According to hybrid DFT (HSE06), the near-interface V_Ga-2H complex at Al2O3 on GaN(0001) (3.4 Å into the GaN from its (0001) gallium-face interface with Al2O3 (interface 1)) (remark: one site in one model; includes a wider rearrangement of the stack; an unsure charge correction; this method missed its lab check) has a transition level above valence band of GaN (+5/+3) of 0.43 eV.